Simulation summary

Si(110) with a monolayer of H (one on each outermost Si atom), etch step (*Si)(*SiH)SiF2 + HCl(g) → (*Si)SiClF2 + *SiH2 (HCl breaking the Si-Si chain bond; once the site has reacted with 1 HF), 1.25 nm² surface cell / HSE06-D3(BJ)//r2SCAN+rVV10 (remark: not checked against measurements) / energy change on adsorption of the intact reactant (negative if bound) -0.22 eV / ΔE (separated reactants → product) 0.00 eV / product energy relative to the separated reactants at the best site found -0.15 eV
[VO2(C3H4O4)(H2O)3]⁺ dissolved in water, octahedral, singlet, ligand bound by 1 carboxyl O, protonated at carboxyl O ×2; ligand, in any protonation state: malonate / ωB97M-V/SMD//B3LYP-D4 with 12 explicit outer waters / sum of IAO charges on the outer-shell water molecules 0.46 e
GaAl7N8 (space group Cm), nickel in an interstitial position (Ni_{i}), ordered alloy / DD-RSH-CAM (remark: a lower state may be missing; this method missed its lab check) / highest stable charge state 2 e
Ta4N5 (space group I4/m), solute Si atoms, chemical-potential range limited by precipitation of the pure elements or by vacancies forming spontaneously, without other compounds as competing phases / optB86b-vdW on r2SCAN geometries (remark: not checked against measurements) / activation energy for interstitial diffusion at equilibrium under Ta-rich conditions, referenced to the most stable site 4.61 eV / activation energy for interstitial diffusion at equilibrium under N-rich conditions, referenced to the most stable site 6.82 eV
gas-phase reaction Mo(PF3)5 → Mo(PF3)4 + PF3 / a collision-limit estimate on ωB97M(2)//PBE0-D3(BJ) (remark: not checked against measurements) / upper-limit estimate of log10(k_∞ / s⁻¹) at T = 200 °C -0.3 / upper-limit estimate of log10(k_∞ / s⁻¹) at T = 300 °C 2.9 / upper-limit estimate of log10(k_∞ / s⁻¹) at T = 400 °C 5.2
a-InGaO (In:Ga = 1:2), Ga atom (bonded to 4 O; 2.67 Å from the defect) at interstitial H (charge +1; as a hydroxyl; nearest metals Ga at 2.3 Å, In at 2.5 Å, Ga at 2.7 Å, Ga at 2.8 Å and In at 3.1 Å) / HSE06 on r2SCAN geometries (remark: such values missed their lab check; a learned potential made the glass) / gallium-71 quadrupolar coupling C_Q 6.3 MHz
4H-SiC, cadmium replacing silicon (Cd_{Si}), Si_h site, net magnetic moment 3 μB when the charge is +1 and 2 μB when it is 0 / DD-r2SCAN (remark: such values missed their lab check) / vertical photoluminescence energy for electron capture at charge +1 2.56 eV / vertical excitation energy from the defect level to the CBM, initial charge state 0 3.13 eV / E_em for hole capture at q = 0 (vertical, if radiative) 0.37 eV / vertical valence-band-to-defect transition energy, initial charge +1 0.94 eV
gas-phase ion-pair formation e⁻ + AcOtBu → (CH3)3COC(O)CH2⁺ (rearranged) + H⁻ + e⁻, parent molecule: tert-butyl acetate / r2SCAN-D4//ωB97X-D3(BJ) (remark: not checked against measurements) / thermochemical threshold at 0 K 11.23 eV
gaseous bis(hexafluoroacetylacetonato)palladium (Pd(hfac)2), C atom (bonded to H and 2 C; one of 2 alike), isolated molecule / r2SCAN on r2SCAN+rVV10 geometries / atoms-in-molecules (AIM) charge on C in the ground state 0.23 e / final-state partial charge on C from Bader analysis, including the charge of the core hole -1.24 e
bare W(110) surface, SiH2I2 adsorbed on a full inhibitor layer of butanethiol (bound by BuSH → C4H9* + S* + ½ H2; 2.7 per nm²), less one molecule per cell,, 1.48 nm² supercell / optB88-vdW//r2SCAN+rVV10 (remark: not checked against measurements) / molecular ΔE_ads (negative for binding) -2.80 eV
c-C(CH2CH3)(O)CHCCHCHCH/Ru(0001) / rev-vdW-DF2 / total net Bader charge summed over the adsorbate atoms -0.98 e / work function shift on adsorption at 1 adsorbate per 1.02 nm² -0.71 eV / top harmonic vibrational frequency of the adsorbed species 3054 cm-1
Ge (space group Fd-3m), primary Ge recoil, PKA coordinated by 4 Ge, 144-atom supercell, 0 K, recoil direction [-0.04 -0.73 1], 35° from the direction to a bonded neighbor, impact parameter 0.6 Å with the Ge atom 4.0 Å ahead, single trajectory, PKA energy 51.4 eV / RPBE on r2SCAN geometries (remark: not checked against measurements) / stored defect energy after relaxation 4.70 eV
pair of neutral Ca and I atoms in vacuum, lowest state found, head-on (180° c.m. scattering), c.m. energies / scalar-relativistic Hartree-Fock (remark: not checked against measurements) / apsis of the collision at 1 eV 2.181 Å / apsis of the collision at 3 eV 2.073 Å / apsis of the collision at 10 eV 1.849 Å / apsis of the collision at 30 eV 1.546 Å / apsis of the collision at 100 eV 1.184 Å / apsis of the collision at 300 eV 0.879 Å
polar orthorhombic (Pca21) HfO2 with N on 3.12% of the anion sites and compensating vacancies on 1.56% of the O sites, (111) film at +2% biaxial strain, Hf32O61N2 cell, single domain, axis 1 the long one and 3 along the polarization as counted from fluorite / PBEsol (remark: not checked against measurements) / elastic tensor component C11 315 GPa / elastic tensor component C22 371 GPa / elastic tensor component C33 379 GPa / elastic tensor component C23 117 GPa / elastic tensor component C13 87 GPa / elastic tensor component C12 113 GPa
wurtzite Al0.67Sc0.33N(0001) film sandwiched between two Pt(111) electrodes under short-circuit boundary conditions, 8 cation planes thick, ordered alloy with zigzag chains of the rarer cation, at +1% biaxial strain, fcc Pt strained to fit the film, abrupt single-domain model, at the interface that the polarization points away from / r2SCAN+rVV10 (remark: not checked against measurements) / number of contacts per unit area between film Al and electrode Pt atoms 21.3 per nm² / length of the shortest contact between aluminum in the film and platinum in the electrode 3.01 Å / average contact length d_avg from aluminum in the film to platinum in the electrode 3.04 Å
fluorinated α-Al2O3(0001) with 10.2 F/nm², reaction Al(PMe3)2* + 3 F* → Al vacancy + AlF3(PMe3)2(g) at a top Al atom (originally bonded to 3 F and 3 O), rebuilt surface structure, A_cell = 1.37 nm² / rev-vdW-DF2//r2SCAN+rVV10 (remark: not checked against measurements; a state may be metastable; the starting site has a lower form; the surface has many rebuilt forms, and lower ones may exist) / desorption energy of the etching product 3.97 eV
Σ27 (115)[1-10] symmetric tilt grain boundary in diamond-cubic C / r²SCAN (remark: from thin grains and few k-points, so it can be tenths of an eV off; a lower structure may exist) / highest filled level measured from the bulk valence band maximum -0.40 eV / lowest unoccupied state energy referenced to the bulk conduction-band minimum -0.21 eV
N on O's site in amorphous In-Ga oxide (In:Ga = 1:5), at an O site originally bonded to Ga at 1.83 Å, Ga at 1.95 Å, Ga at 1.95 Å / DD-PBE0 (remark: a learned potential made the glass; not checked against measurements, and a related check on crystals missed; a single hole may be bound too weakly; one site in one model) / (+1/0) thermodynamic transition level below the conduction band edge 1.63 eV / (0/-1) thermodynamic transition level below the conduction band edge 0.95 eV / (+1/0) thermodynamic transition level above the valence band edge 2.69 eV / (0/-1) thermodynamic transition level above the valence band edge 3.37 eV
zinc blende SiGe, boron replacing germanium (B_{Ge}), ordered alloy, lowest-energy configuration for each charge state / r²SCAN (remark: not checked against measurements) / defect relaxation volume in charge state -1 at E_F = E_VBM -21.9 Å3 / relaxation volume in charge state -1 with the Fermi level at the conduction band minimum -19.1 Å3 / ∂E^f/∂ε_biax, (001) plane, tensile ε > 0, q = -1, E_F = VBM 150 meV/% / strain coefficient of the formation energy for uniaxial stress along [110], tension positive, charge state q = -1, E_F = VBM 72 meV/%
splitting of adsorbed SiH3I into adsorbed SiH3 and one iodine adatom on the silicon-terminated (210) face of TiSi (axis lengths b < c < a) / rev-vdW-DF2 (remark: it probably has a faster way to split) / length of the breaking Si-I bond in the transition state 3.13 Å / magnitude of the TS imaginary frequency with the slab atoms held fixed 49 cm-1 / net Bader charge of the adsorbate at the transition state -0.74 e / ZPE difference between transition state and initial state -0.01 eV
the gas-phase dissociation SeO2(OH)2⁻ → SeO(OH)2⁻ (as loosely held pieces) + O / ωB97M-V//ωB97X-D3(BJ) (remark: not checked against measurements) / E_diss at 0 K 2.36 eV
the gas-phase dissociative electron attachment e⁻ + BClBr2 → BBr2⁻ + Cl / CCSD(T)//ωB97X-D3(BJ) (remark: not checked against measurements) / thermochemical threshold at 0 K 3.27 eV
reaction acac* → CH3CCHC(CH3)O* + O* on Si-terminated CoSi2(111), acac: acetylacetonate / harmonic transition-state theory on r2SCAN+rVV10//rev-vdW-DF2 (remark: the same calculation in rev-vdW-DF2 missed its lab check on barriers) / log10 of the forward rate coefficient in s⁻¹ at 200 °C 7.8 / log10 of the forward rate coefficient in s⁻¹ at 300 °C 8.4 / log10 of the forward rate coefficient in s⁻¹ at 400 °C 8.8 / log10 of the reverse rate constant in s⁻¹ at 300 °C, per site at unit coverages 8.5
wurtzite-structure GaN containing 16.7 at.% zinc and 16.7 at.% silicon relative to total cations, film orientation (0001), 0% biaxial strain, single quasi-random Ga32Zn8Si8N48 supercell, mono-domain / LDA (remark: not checked against measurements) / piezoelectric coefficient e33 0.79 C m⁻² / piezoelectric coefficient e31 -0.45 C m⁻² / piezoelectric coefficient e15 -0.31 C m⁻² / e31,f -0.66 C m⁻²
the 180° domain wall on (11-20) in wurtzite LiI, the armchair inversion boundary / r²SCAN (remark: not checked against measurements) / domain wall formation energy (DWE) 27.1 mJ/m² / DW migration barrier (whole wall, one step) 29.5 mJ/m² / change in polarization across the domain wall 43.9 μC/cm2
amorphous In-Ga-Zn oxide (In:Ga:Zn = 1:1:4), O atom (bonded to 1 Ga and 3 Zn; 3.77 Å from the defect) at interstitial H (charge -1; as H on metal; nearest metals Zn at 1.7 Å, Zn at 1.8 Å, Zn at 2.2 Å, Zn at 2.7 Å and Zn at 2.9 Å) / HSE06 on r2SCAN geometries (remark: such values missed their lab check; a learned potential made the glass; usually not the lowest form at this charge) / oxygen-17 quadrupolar coupling C_Q -2.87 MHz
bixbyite In2O3 (space group Ia-3), vacancy of In, charge 0, spin 1/2, on the In site with 6 O at a mean 2.19 Å, about C2 symmetry / HSE06 / summed spin population Σρ(In) -0.01 electrons / summed spin population Σρ(O) 1.00 electrons
RuH2(PF3)4(a) + H(a) → RuH(PF3)4(a) + H2(a) on RuAl(100) (Al-terminated) / r2SCAN+rVV10//rev-vdW-DF2 (remark: this method puts whole depositions too far uphill) / ΔE_rxn (species adsorbed separately) -0.68 eV
a parallel bilayer of boron phosphide on WS2 midway between AbA Bc and AbA Ca stacking, sites lettered from the bottom, anions in capitals, strained to a common lattice / HSE06-D3(BJ) on r2SCAN+rVV10 geometries (remark: not checked against measurements; sensitive to the layer spacing, which this method didn't relax) / energy relative to AbA Bc stacking 35.61 meV per unit cell
e + HCNH → H + HCN+ + 2e (dissociative ionization, gas phase), parent molecule: iminomethyl radical / B2GP-PLYP-D3(BJ)//ωB97X-D3(BJ) (remark: not checked against measurements) / thermochemical threshold at 0 K 14.23 eV
gas-phase F⁻ elimination from BF3(OH2)⁻ (a complex of weakly interacting fragments) to form BF2(OH2) / ωB97M-V//ωB97X-D3(BJ) (remark: not checked against measurements) / E_diss at 0 K 4.17 eV
amorphous In-Ga-Zn oxide (In:Ga:Zn = 2:1:3), O atom (bonded to 1 In, 1 Ga and 2 Zn at 1.88 to 2.21 Å), defect-free, quenched sample 1 / LAK on r2SCAN geometries (remark: such values missed their lab check; a learned potential made the glass) / oxygen-17 quadrupolar coupling C_Q 2.47 MHz